Calculated properties

When K2FeRuO6 (space group R3m) is calculated with LDA (remark: doubtful: it includes the strain energy of another functional's geometry), the energy of mixing from KRuO3 and KFeO3 in the R-3m structure is -10.75 meV/atom.